compound & symmetry & system & functional & remark & result \\
\hline
FeSeO$_{4}$ (iron(II) selenate) & Cmcm, orthorhombic & - & DFT-PBEsol & not the ground state; doubtful & avg. NN distance r$_{NN}$ 1.785 Å; length of lattice vector b 6.955 Å; cell parameter along the c axis 5.843 Å \\
ZnAu$_{2}$PbSn$_{2}$ & R3m, rhombohedral & at the lattice parameters of MgAu$_{2}$PbSn$_{2}$ & DFT-PBEsol & - & avg. NN distance r$_{NN}$ 2.771 Å; average distance from the Zn site to its 4 nearest neighbors 2.765 Å \\
rock-salt ZrN & Fm-3m & +3% uniaxial strain along [111], other dimensions held & DFT-PBEsol & - & avg. NN distance r$_{NN}$ 2.299 Å; shortest N–neighbor distance in the first coordination shell 2.299 Å; maximum first-shell bond length around nitrogen 2.299 Å \\
Zr$_{2}$SeTe$_{3}$ & P3m1, trigonal & [11$\bar{2}$0]–[0001] shear strain: +3% & PBE+D3(BJ) & - & avg. NN distance r$_{NN}$ 2.814 Å; shortest Zr–neighbor distance in the first coordination shell 2.680 Å; maximum first-shell bond length around zirconium 2.911 Å \\
In9Ga3Se6TeS5 & P31m & -3% biaxial strain in the (0001) plane, other dimensions held & PBE+D3(BJ) & - & avg. NN distance r$_{NN}$ 2.538 Å; shortest Te–neighbor distance in the first coordination shell 2.780 Å; maximum first-shell bond length around tellurium 2.780 Å \\
Hf$_{3}$ZrO$_{8}$ & Amm2, orthorhombic & uniaxially strained by -2.4% along [010], zero transverse strain & DFT-PBEsol & - & avg. NN distance r$_{NN}$ 2.048 Å; shortest Zr–neighbor distance in the first coordination shell 2.050 Å; maximum first-shell bond length around zirconium 2.076 Å \\
HgCd3S2Se2 & Pmm2 & on the lattice of HgZn3S2Se2 & DFT-r2SCAN & - & avg. NN distance r$_{NN}$ 2.426 Å; average distance from the Cd site to its 4 nearest neighbors 2.446 Å \\
Fe2Pt2Co3 & I4/mmm & +3% biaxial strain in the (100) plane, other dimensions held & DFT-PBE & - & avg. NN distance r$_{NN}$ 2.597 Å; shortest Fe–neighbor distance in the first coordination shell 2.659 Å; maximum first-shell bond length around iron 2.739 Å \\
MgSeO4 & Cmcm & +3% biaxial strain in the (001) plane, other dimensions held & DFT-PBE & - & avg. NN distance r$_{NN}$ 1.738 Å; shortest Mg–neighbor distance in the first coordination shell 2.058 Å; maximum first-shell bond length around magnesium 2.239 Å \\
Mn$_{2}$AuZn & P4/mmm, tetragonal & [001]–[110] shear strain: +1.12% & DFT-PBEsol & - & avg. NN distance r$_{NN}$ 2.638 Å; shortest Zn–neighbor distance in the first coordination shell 2.626 Å; maximum first-shell bond length around zinc 3.188 Å \\
PbGeO$_{3}$ (lead metagermanate) & Cm, monoclinic & uniaxially strained by +2% along [100], zero transverse strain & DFT (LDA) & - & avg. NN distance r$_{NN}$ 1.912 Å; shortest O–neighbor distance in the first coordination shell 1.741 Å; maximum first-shell bond length around oxygen 2.160 Å \\
Re$_{3}$S$_{4}$Se$_{2}$ & - & nanosheet & DFT-PBE & - & avg. NN distance r$_{NN}$ 2.413 Å; out-of-plane distance between the outermost atoms 3.439 Å; a 3.153 Å; length of lattice vector b 17.07 Å; average distance from the Re site to its 6 nearest neighbors 2.457 Å \\
Zr$_{3}$NbC$_{4}$ & R$\bar{3}$m, rhombohedral & (0001) in-plane biaxial strain of +1%, no out-of-plane cell relaxation & DFT-PBE & - & avg. NN distance r$_{NN}$ 2.327 Å; shortest Nb–neighbor distance in the first coordination shell 2.290 Å; maximum first-shell bond length around niobium 2.290 Å \\
Al$_{5}$N$_{2}$PAs$_{2}$ & R3m, rhombohedral & uniaxially strained by -2.4% along [0001], zero transverse strain & DFT-PBE & - & avg. NN distance r$_{NN}$ 2.122 Å; shortest As–neighbor distance in the first coordination shell 2.336 Å; maximum first-shell bond length around arsenic 2.404 Å \\
C54 titanium digermanide & - & [010]–[001] shear strain: +1.8% & DFT-PBEsol & - & avg. NN distance r$_{NN}$ 2.607 Å; shortest Ti–neighbor distance in the first coordination shell 2.607 Å; maximum first-shell bond length around titanium 2.884 Å \\
Sr$_{2}$SnTiO$_{6}$ & P4/mmm, tetragonal & at the lattice parameters of Ba$_{2}$SnTiO$_{6}$ & DFT-PBEsol & - & avg. NN distance r$_{NN}$ 2.158 Å; average distance from the Sr site to its 12 nearest neighbors 2.868 Å \\
GeSiS2Se2 & C2 & +1% uniaxial strain along [001], other dimensions held & DFT (LDA) & - & avg. NN distance r$_{NN}$ 2.198 Å; shortest Ge–neighbor distance in the first coordination shell 2.242 Å; maximum first-shell bond length around germanium 2.357 Å \\
MgHgSeTe & Pmm2, orthorhombic & at the lattice parameters of MgMnSeTe & DFT-r2SCAN & - & avg. NN distance r$_{NN}$ 2.603 Å; average distance from the Hg site to its 4 nearest neighbors 2.705 Å \\
Ti$_{2}$CrCN$_{2}$ & P3m1, trigonal & at the lattice parameters of Ti$_{2}$HfCN$_{2}$ & DFT-PBE & - & avg. NN distance r$_{NN}$ 2.128 Å; average distance from the Cr site to its 6 nearest neighbors 2.211 Å \\
Tl$_{4}$O$_{3}$ & - & nanosheet, +2% equibiaxial in-plane strain & DFT-PBEsol & - & avg. NN distance r$_{NN}$ 2.345 Å; out-of-plane distance between the outermost atoms 7.409 Å; shortest O–neighbor distance in the first coordination shell 2.206 Å; maximum first-shell bond length around oxygen 2.817 Å \\
ZrNbCN & P4/mmm, tetragonal & (001) in-plane biaxial strain of +1%, no out-of-plane cell relaxation & DFT-PBEsol & - & avg. NN distance r$_{NN}$ 2.239 Å; shortest Nb–neighbor distance in the first coordination shell 2.239 Å; maximum first-shell bond length around niobium 2.289 Å \\
ZrBr$_{3}$ (zirconium tribromide) & P6$_{3}$/mcm, hexagonal & (11$\bar{2}$0) in-plane biaxial strain of +2.4%, no out-of-plane cell relaxation & r2SCAN+D3(BJ) & - & avg. NN distance r$_{NN}$ 2.704 Å; shortest Zr–neighbor distance in the first coordination shell 2.703 Å; maximum first-shell bond length around zirconium 2.705 Å \\
HfV$_{2}$N$_{3}$ & P$\bar{3}$m1, trigonal & - & DFT-PBEsol & - & avg. NN distance r$_{NN}$ 2.095 Å; a 3.013 Å; cell parameter along the c axis 7.202 Å; average distance from the V site to its 6 nearest neighbors 2.078 Å \\
PtGe (platinum monogermanide) & F$\bar{4}$3m, cubic & at the lattice parameters of SnGe & DFT-PBE & - & avg. NN distance r$_{NN}$ 2.691 Å; average distance from the Pt site to its 4 nearest neighbors 2.691 Å \\
TaNbMo$_{2}$As$_{4}$ & Pm, monoclinic & (001) in-plane biaxial strain of -3.6%, no out-of-plane cell relaxation & DFT-PBE & - & avg. NN distance r$_{NN}$ 2.515 Å; shortest Ta–neighbor distance in the first coordination shell 2.535 Å; maximum first-shell bond length around tantalum 2.703 Å \\
Zr$_{6}$FeTe$_{2}$ & P$\bar{6}$2m, hexagonal & [0001]–[11$\bar{2}$0] shear strain: +1.5% & DFT-r2SCAN & - & avg. NN distance r$_{NN}$ 2.793 Å; shortest Zr–neighbor distance in the first coordination shell 2.571 Å; maximum first-shell bond length around zirconium 3.605 Å \\
SnPbSi$_{2}$P$_{2}$As$_{2}$ & Cm, monoclinic & at the lattice parameters of SnPbGe$_{2}$P$_{2}$As$_{2}$ & DFT-PBEsol & - & avg. NN distance r$_{NN}$ 2.517 Å; average distance from the Si site to its 5 nearest neighbors 2.523 Å \\
SnTiC$_{2}$ & R$\bar{3}$m, rhombohedral & (0001) in-plane biaxial strain of -3.6%, no out-of-plane cell relaxation & DFT-PBEsol & - & avg. NN distance r$_{NN}$ 2.184 Å; shortest C–neighbor distance in the first coordination shell 2.159 Å; maximum first-shell bond length around carbon 2.257 Å \\
TaSe$_{2}$ (tantalum diselenide) & - & nanosheet & DFT-PBE & - & avg. NN distance r$_{NN}$ 2.614 Å; out-of-plane distance between the outermost atoms 3.354 Å; a 3.473 Å; average distance from the Ta site to its 6 nearest neighbors 2.614 Å \\
Fe$_{5}$CoPtNi & P4/mmm, tetragonal & uniaxially strained by +1.6% along [010], zero transverse strain & DFT-PBEsol & - & avg. NN distance r$_{NN}$ 2.490 Å; shortest Pt–neighbor distance in the first coordination shell 2.563 Å; maximum first-shell bond length around platinum 2.658 Å \\
FeSb$_{2}$ (iron diantimonide) & I4/mcm, tetragonal & uniaxially strained by +1% along [001], zero transverse strain & DFT-PBEsol & - & avg. NN distance r$_{NN}$ 2.747 Å; shortest Sb–neighbor distance in the first coordination shell 2.747 Å; maximum first-shell bond length around antimony 3.538 Å \\
Cu$_{4}$HfSnO$_{8}$ & P2/m, monoclinic & at the lattice parameters of Cd$_{4}$HfSnO$_{8}$ & DFT-PBE & - & avg. NN distance r$_{NN}$ 1.912 Å; average distance from the Cu site to its 6 nearest neighbors 2.408 Å \\